Crystal	Space group	Theory	Result
CdGeO2I2	Pmm2	PBE+D3(BJ)	density of states within about 0.2 eV of the Fermi level 0.228 states/eV per atom
1T-HfSe2	-	r2SCAN+rVV10	volume 25 Å³ per atom